Simulation summary

MACE-MPA-0 (machine-learned potential) gives α-germanium telluride in R3m, No. 160 (-2.4% biaxial strain in the (0001) plane, other dimensions held) a lowest zone-center optical phonon frequency (negative if imaginary) of 115.3 cm^-1.
GFN1-xTB (tight binding) gives γ-copper(I) bromide in F-43m, No. 216 (-0.8% uniaxial strain along [110]) a lowest zone-center optical phonon frequency (negative if imaginary) of 168.2 cm^-1.
LAK predicts that rhombohedral Al2AsSb in R3m, No. 160 has a lowest zone-center optical phonon frequency (negative if imaginary) of 72.04 cm^-1.
DFT-PBEsol gives tetragonal Cr2Ga in I4/mmm, No. 139 a lowest zone-center optical phonon frequency (negative if imaginary) of 209.7 cm^-1.
PET-OMat-S (machine-learned potential) gives monoclinic PdNi3GeSi3 in Pm, No. 6 a lowest zone-center optical phonon frequency (negative if imaginary) of 110.8 cm^-1.
SevenNet-0 (machine-learned potential) predicts that trigonal TiSiC2 in P3m1, No. 156 has a lowest zone-center optical phonon frequency (negative if imaginary) of 66.05 cm^-1.
PET-OMat-S (machine-learned potential) predicts that monoclinic BaPI in Cc, No. 9 (+1.6% biaxial strain in the (010) plane) has a lowest zone-center optical phonon frequency (negative if imaginary) of 26.20 cm^-1.
CHGNet 0.3.0 (machine-learned potential) gives FeSi-type ruthenium monosilicide (+0.75% biaxial strain in the (001) plane) a lowest zone-center optical phonon frequency (negative if imaginary) of 77.01 cm^-1.
MACE-MPA-0 (machine-learned potential) gives PtS-type platinum(II) oxide (remark: doubtful: it relaxed to a cell whose proportions differ from the given one's by over 8%) a lowest zone-center optical phonon frequency (negative if imaginary) of 111.3 cm^-1.
DFT-PBEsol predicts that ZrGeSiO6 in P2 has a lowest zone-center optical phonon frequency (negative if imaginary) of -81.30 cm^-1.
PET-OMat-S (machine-learned potential) predicts that hexagonal Mg10InPb in P-62m, No. 189 has a lowest zone-center optical phonon frequency (negative if imaginary) of 43.42 cm^-1.
MACE-MPA-0 (machine-learned potential) gives orthorhombic ScGaAlN3 in Imm2, No. 44 a lowest zone-center optical phonon frequency (negative if imaginary) of 37.77 cm^-1.